Computed values

DD-RSH-CAM with spin-orbit coupling predicts that ZnIn2Te4 in I-4 has a calculated excess of the least direct gap over the band gap by DD-RSH-CAM of 0.00 eV.
DD-RSH-CAM with spin-orbit coupling gives ScAlSe3 in Pnma a calculated excess of the least direct gap over the band gap by DD-RSH-CAM of 0.02 eV.